First-principles data

In4AsPO10 (P1) / optB88-vdW (remark: doubtful: it includes the strain energy of another functional's geometry) / alloy formation enthalpy from the P-1 parent compounds In2PO5 and In2AsO5 4.315 meV per atom